Crystal, Method, Result
"substitutional P on Si site 2 of plane 2, with 4 Si nearest neighbors, in sample 2 of an amorphous Ni0.50Si0.50 contact to Si", "r2SCAN (VASP, unrelaxed, cells: 4)", E_seg (bulk → site) -0.72 eV; electron barrier height shift -0.506 eV
oxygen on a monolayer of Ir on Re on Ir(111) at +4% strain, "r2SCAN (our DFT code, free layers: 2, k points: 12, layers: 4)", adsorption energy ΔE_O at θ = 1/4 ML -1.82 eV; O adsorption energy (θ = 1/4 → 1/2 ML) -1.35 eV